Calculated properties

We ran GGA-PBEsol on PdRu (P4/mmm, no. 123) and found that its resistivity times mean free path, ρλ (mean over directions) is 3.961 10⁻¹⁶ Ω m², its resistivity times mean free path, ρλ (in the basal plane) is 4.533 10⁻¹⁶ Ω m², its resistivity times mean free path, ρλ (along c) is 3.162 10⁻¹⁶ Ω m², its energy of mixing from Pd and Ru in the Fm-3m structure is 215.4 meV/atom, its Poisson's ratio (Hill average) is 0.295 and its longitudinal speed of sound in a polycrystal is 6.001 km/s.